Calculated properties

1. CH2OH on Ru(0001) with 2.9 TMM nm⁻² preadsorbed, 1.02 nm² cell, tmm: trimethylenemethane: rev-vdW-DF2 d_min(C–Ru), adsorbate C to surface Ru 2.14 Å, d_min(O–Ru), adsorbate O to surface Ru 2.31 Å, max. C-H bond length (adsorbate) 1.14 Å, length of the C–O bond in the adsorbed state 1.47 Å, length of the O–H bond in the adsorbed state 0.98 Å